Simulation summary

Compound & System & Method & Remark & Number of contacts per unit area between film O and electrode Mo atoms [per nm²] & Shortest O(film)–Mo(electrode) distance [Å] & Average O(film)–Mo(electrode) bond length [Å] & Number of contacts per unit area between film Zr and electrode Mo atoms [per nm²] & Shortest Zr(film)–Mo(electrode) distance [Å] & Average Zr(film)–Mo(electrode) bond length [Å] \\
\hline
short-circuited Mo(110)/ZrO2(001)/Mo(110) capacitor with a polar Pca2_1 film & 8 cation planes thick, bcc Mo strained to fit the film, abrupt single-domain model, polarization counted from cubic fluorite, with 1/2 O removed and 1/2 F added for each outermost cation at its top interface, polarized away from the top interface, at the interface that the polarization points toward & r2SCAN+rVV10 & not checked against measurements; the film reconstructed here & 11.3 & 2.09 & 2.16 & 27.5 & 2.79 & 3.23 \\